Simulation summary

According to HSE06, the sulfur–vacancy pair (S_Si–V_Si) in Si (silicon) (charge +1, spin 1/2, about Cs symmetry, nucleus: Si with 4 Si at 2.35 to 2.36 Å, 3.83 Å from the atom with the most spin, mean of 2 alike) (remark: the isotropic part lacks core polarization) has an isotropic hyperfine constant a(²⁹Si) of -27.6 MHz and an anisotropic ²⁹Si hyperfine constant b (A∥ = a + 2b) of -4.84 MHz. According to r2SCAN on HSE06 geometries, a manganese substitutional on silicon (Mn_Si) in 4H-silicon carbide (4H polytype, charge +1, spin 1, on the hexagonal site of Si, about C3v symmetry, nucleus: Si with 4 C at 1.88 to 1.90 Å, 3.1 Å from the atom with the most spin, mean of 9 alike) (remark: may be spin-contaminated; the isotropic part lacks core polarization) has an isotropic hyperfine constant a(²⁹Si) of -14.0 MHz and an anisotropic ²⁹Si hyperfine constant b (A∥ = a + 2b) of -1.22 MHz.